Simulation summary

Compound & Space group & Theory & Result \\
\hline
BaAl$_4$O$_7$ & Pnma & r2SCAN meta-GGA & volume per atom 13.6 Å³/atom \\
CoHf$_6$Cl$_{15}$ & Im-3m & HSE06 hybrid DFT & computed electronic band gap 2.09 eV \\
BaIr$_2$GaP & I4mm & r2SCAN meta-GGA & average QTAIM charge of Ba 1.31 e; average QTAIM charge of Ir -0.62 e; average QTAIM charge of Ga 0.16 e; average QTAIM charge of P -0.24 e \\
YIn(BO3)2 & R-3 & r2SCAN shifted to the HSE06 gap & photon energy at which the direct absorption coefficient reaches 1 μm⁻¹ 6.32 eV; computed absorption onset relative to the band gap 0.50 eV; photon energy at which the direct absorption coefficient reaches 10 μm⁻¹ 7.16 eV; α at 589 nm (direct transitions only) 0.00 per μm; limiting efficiency of a 0.5-micrometre-thick solar cell based on the direct absorption spectrum 0.0 % \\
Cm2SeCl4 & C2/c & r2SCAN+rVV10 & principal EFG component V$_{zz}$ at the Se site 3.13 ×10²¹ V/m²; asymmetry parameter of the electric field gradient at Se 0.20 \\
KYB$_{12}$ & Fm-3m & r2SCAN meta-GGA & principal EFG component V$_{zz}$ at the K site 0.00 ×10²¹ V/m²; principal EFG component V$_{zz}$ at the Y site 0.00 ×10²¹ V/m²; principal EFG component V$_{zz}$ at the B site -1.23 ×10²¹ V/m²; asymmetry parameter of the electric field gradient at B 0.34; modulus of the boron nuclear quadrupole coupling e²Qq/h 1.21 MHz; max. NQR freq. (B) 0.617 MHz \\
Pd$_3$AgS & Pma2 & r2SCAN meta-GGA & average Bader volume of Pd 17.7 Å3; average Bader volume of Ag 19.5 Å3; average Bader volume of S 14.9 Å3 \\
KNa$_2$GaO$_3$ & Pnma & r2SCAN meta-GGA & compression modulus 63 GPa \\
LaRh2As2 & C2/m & r2SCAN meta-GGA & resistivity–mean free path product along the worst axis 22.5 ×10⁻¹⁶ Ω m² \\
Tl(HF)$_2$(AsF$_6$)F$_2$ & P2$_1$/c & r2SCAN+rVV10 & conduction-band effective mass 0.74 m_e \\
Ca$_2$Mg$_3$Pd$_2$ & C2/m & r2SCAN meta-GGA & ΔE$_f$ -0.52 eV per atom \\
Ca$_2$NiZn$_3$Ge$_4$ & P-4m2 & r2SCAN meta-GGA & Ge 4p orbital occupancy per atom 3.6; mean energy of the filled germanium 4p states measured from the Fermi level -3.19 eV \\
SrTiTeO$_6$ & P-31c & r2SCAN meta-GGA & m$_e$* (DOS) 2.2 m_e; N$_c$ at 300 K 8.3e+19 cm^-3; energy separation between the two lowest conduction bands 0.00 eV; effective hole mass 5.5 m_e; valence band DOS mass 8.8 m_e; effective density of states in the valence band at 300 K 6.5e+20 cm^-3 \\
TlMo2O2Cl7 & Pmmn & r2SCAN+U+rVV10 & valence band DOS mass 7.5 m_e; effective density of states in the valence band at 300 K 5.2e+20 cm^-3; energy separation to the next valence band of the same spin 0.11 eV \\
TlCa3I8 & R-3m & r2SCAN+rVV10 & light transmittance τ$_v$ of a 10 nm layer 90 %; hyperbolic bandwidth 0.08 eV; avg. Im ε$_{inter}$ for λ from 800 to 2500 nm 0.41 \\
RbCo$_2$O$_4$ & Pmmn & r2SCAN+U & Rb 4p orbital occupancy per atom 6.0; barycentre of the filled part of the Rb 4p band referenced to the valence band edge E$_v$ -9.93 eV; Co 3d orbital occupancy per atom 7.0; barycentre of the filled part of the Co 3d band referenced to the valence band edge E$_v$ -2.77 eV; O 2p orbital occupancy per atom 5.0; barycentre of the filled part of the O 2p band referenced to the valence band edge E$_v$ -3.13 eV \\